Calculated properties

Fe3Co3S8 in R-3m, +3% biaxial strain in the (0001) plane by SevenNet-0 (machine-learned potential) => total energy per atom referenced to zero strain 10.79 meV per atom, mean in-plane normal stress in the tension-positive convention 3.944 GPa
RbCl in Fm-3m, on the lattice of KCl by DFT-PBEsol => bulk modulus 35 GPa [experimental value: unstrained RbCl (NaCl structure, Fm-3m): bulk modulus 15.6 GPa (298 K, adiabatic)]
zincblende CdSe by GW (G₀W₀@PBE) => calculated Eg 1.42 eV [experimental value: band gap 1.7 eV (sphalerite, 300 K, direct)]
CsCl-type RuSi in Pm-3m, -4.5% uniaxial strain along [001] by RPBE => min. optical phonon freq. at Γ (imag. as negative) 237.3 cm-1